According to PBEsol, orthorhombic Pb6SeSTe4 (space group Cmmm, #65) (remark: doubtful: the cell and its end members may not have kept one structure) has an energy of mixing from Pb3SeTe2 and Pb3STe2 in the I4/mmm structure of 0.704 meV/atom.